According to r²SCAN, the complex formed by an arsenic atom occupying a germanium lattice site and a fluorine atom occupying an oxygen lattice site in argutite (germania) (q = 0) has an atoms-in-molecules (AIM) charge of one oxygen atom 2.1 Å from the defect's center of -1.26 e, an atoms-in-molecules (AIM) charge of one germanium atom 2.3 Å from the defect's center of 2.61 e, a mean Bader charge on 2 O atoms at 2.3 Å from the defect centre of -1.26 e, an atoms-in-molecules (AIM) charge of one oxygen atom 2.5 Å from the defect's center of -1.27 e, an atoms-in-molecules (AIM) charge of one germanium atom 2.6 Å from the defect's center of 2.60 e and a mean Bader charge on 2 O atoms at 2.8 Å from the defect centre of -1.28 e.